{"compound": "nitrided 4H-SiC/SiO2 stack with (0001) and (000-1) interfaces", "system": "O vacancy (charge 0; 3.9 Å into the amorphous SiO2 from the interface at the Si face (0001) of 4H-SiC; nearest its centre are Si at 1.5 Å, Si at 1.6 Å and O at 2.5 Å) in a stack", "method": "PBEsol on HSE06 geometries", "remark": "atoms' shifts narrowly missed their lab check; one small model of the interface", "defect-induced Si 2p core-level binding-energy shift without final-state effects, for an individual atom 1.5 Å from the defect centre [eV]": -0.07, "defect-induced Si 2p core-level binding-energy shift without final-state effects, for an individual atom 1.6 Å from the defect centre [eV]": 0.00, "defect-induced O 1s core-level binding-energy shift without final-state effects, for an individual atom 2.5 Å from the defect centre [eV]": 0.04, "defect-induced ΔEB(O 1s) (initial state, one atom 2.6 Å from the defect center, lower of 2 distinct values there) [eV]": -0.06, "change in O 1s binding energy on introducing the defect (initial-state model, 2-atom average for the higher-valued of 2 kinds of site 2.6 Å from the defect centre) [eV]": 0.05, "defect-induced O 1s core-level binding-energy shift without final-state effects, for an individual atom 2.7 Å from the defect centre [eV]": 0.00}